Simulation summary

TiSiO4 (titanium orthosilicate) (Cmmm) by DFT (PBEsol) => E_f -2.92 eV per atom
MnSe (manganese selenide) (R-3m) by DFT (PBEsol) => largest local magnetic moment (spin contribution) 4.156 μ_B
GeH3Cl (chlorogermane) (Cmc2_1) by evGW@r2SCAN => calculated E_gap 8.98 eV
V2MoO8 (Cm) by PBEsol+U => calculated E_gap 1.17 eV
LaPt4Pd (P-6m2) by DFT (PBEsol) => bulk modulus K 195 GPa
KNaLiAs (R3m) by TPSS (remark: doubtful: it includes the strain energy of another functional's geometry) => E_f -0.49 eV per atom
Sr3MgAg2 (P4/mmm) by r2SCAN+SOC => average DOS within approximately ±0.2 eV of the Fermi level 0.870 states/eV per atom
B7P2As3Sb2 (R3m), +3.6% biaxial (11-20) strain at constant perpendicular cell length by r2SCAN meta-GGA (remark: without LO-TO splitting) => highest phonon wavenumber at q = 0 (without LO–TO splitting) 702 cm^-1
In3GaSe3S (R3m), [1-100], [0001] shear strain component = +4.5% by rVV10 (remark: without LO-TO splitting) => highest phonon wavenumber at q = 0 (without LO–TO splitting) 255 cm^-1
InSn (Pm-3m) by rVV10 (remark: doubtful: it includes the strain energy of another functional's geometry) => E_f 0.06 eV per atom
KCuSe (Cmcm) by HSE06 hybrid DFT => frequency of the lowest Γ-point optical mode (negative values denote imaginary frequencies) 34.26 cm^-1
KGeO3 (P4mm) by r2SCAN meta-GGA => average volume per atom 14.0 Å3/atom
CoPdSi4 (R-3m) by DFT (PBEsol) => average DOS within approximately ±0.2 eV of the Fermi level 0.176 states/eV per atom, arithmetic mean of the Voigt and Reuss shear moduli 51.13 GPa, E_VRH 139.1 GPa, elastic stiffness coefficient c11 245.6 GPa, elastic stiffness coefficient c12 116.5 GPa, elastic stiffness coefficient c13 130.8 GPa
MgZnO2 (P4/mmm), -3% [110] uniaxial strain by DFT (PBEsol) => average volume per atom 9.5 Å3/atom
Mg2Sn2PAs3 (C2) by MGGAC => CBM effective mass 0.17 m_e
In2CdF4 (I4/mmm), biaxially strained by +3.6% in the (001) plane by r2SCAN+rVV10 => E_strained − E_unstrained 14.19 meV/atom, mean in-plane stress (negative in compression) 3.759 GPa
LiZrIrSi (F-43m) by MS2 => average volume per atom 14.6 Å3/atom
Zn6SeSTe4 (I222) by r2SCAN+rVV10 => average volume per atom 23.2 Å3/atom
Mg2Pd3Ga (P-3m1) by DFT (PBEsol) => frequency of the lowest Γ-point optical mode (negative values denote imaginary frequencies) 98.90 cm^-1
Zr2ZnN (R-3m) by PET-MAD-S 1.6 (machine-learned potential) => E_f -1.10 eV per atom
NbPd2 (Immm), -3% biaxial (100) strain at constant perpendicular cell length by DFT-LDA => calculated E_gap 0.00 eV
WRuCo2 (I-4m2) by HSE12s (remark: doubtful) => frequency of the lowest Γ-point optical mode (negative values denote imaginary frequencies) 141.9 cm^-1
MgIn2GeN4 (I-42m) by PET-OMAD-S (machine-learned potential) => bulk modulus K 139 GPa
ScAl4N5 (I-4m2), -2.25% [100] uniaxial strain by r2SCAN meta-GGA => average volume per atom 11.0 Å3/atom